DFT results

| compound | symmetry | system | method | result |
|---|---|---|---|---|
| K<sub>5</sub>Cl<sub>3</sub>Br<sub>2</sub>(100) surface | Immm, no. 71 | slab thickness = 9.0 Å | DFT (PBEsol) | computed E<sub>g</sub>^dir 4.203 eV |
| Bi<sub>2</sub>Sb<sub>4</sub>Se<sub>2</sub>Te<sub>7</sub> | C2/m, no. 12 | isolated sheet, 2-layer stack | PBE+D3(BJ) | IP 4.8 eV |